Compound	Space group	Theory	Remark	Enthalpy of mixing ΔH_mix from the Cm end members In6SbAs5 and Al6SbAs5 [meV/atom]
Al3As5In3Sb	Cm	optB86b-vdW	doubtful: it includes the strain energy of another functional's geometry	-1.489